First-principles data

## Li2CuSbS4 in I-4, no. 82
SevenNet-l3i5 (machine-learned potential) results
formation energy: -0.65 eV/atom

## Zr2N2O in C2/m
DFT (LDA) results
remark: doubtful: it includes the strain energy of another functional's geometry
formation energy: -2.42 eV/atom

## BaMgPH in P3m1
optB88-vdW results
formation energy: -1.00 eV/atom

## ZrCu2Ge in P63/mmc, no. 194
r2SCAN+SOC results
formation energy: -0.35 eV/atom

## HfZr2S3Te3 in Cm, no. 8
HSE06+D3(BJ) results
formation energy: -1.43 eV/atom

## Sr6SnGeNF in F-43m, no. 216
PBEsol+D3(BJ) results
formation energy: -1.42 eV/atom

## Lu5ScTaO12 in P1
MACE-MPA-0 (machine-learned potential) results
formation energy: -3.62 eV/atom

## Ga2BiPO8 in Cmmm, no. 65
DFT (r2SCAN) results
formation energy: -1.63 eV/atom

## Ta5NbC2N4 in Amm2, no. 38
optB86b-vdW results
remark: doubtful: it includes the strain energy of another functional's geometry
formation energy: -1.03 eV/atom

## Pd2Cd5Au in Cmmm, no. 65
TM results
formation energy: -0.27 eV/atom

## K2HgSe in Fm-3m, no. 225
mBEEF results
formation energy: -0.90 eV/atom

## RuZnGaAl in F-43m, no. 216
hybrid DFT (HSE06) results
formation energy: -0.17 eV/atom

## β-BeO
RPA@r2SCAN results
formation energy: -3.05 eV/atom
observed: BeO (wurtzite, P63mc): formation enthalpy -609.6 kJ/mol (298 K)

## W6B3C in Amm2, no. 38
MS-B86bl results
formation energy: -0.02 eV/atom

## CuAl2PS2 in I-4m2, no. 119
hybrid DFT (HSE06) results
remark: doubtful: it includes the strain energy of another functional's geometry
formation energy: -0.87 eV/atom

## RuNbCN in Amm2
DFT-PBEsol results
formation energy: -0.21 eV/atom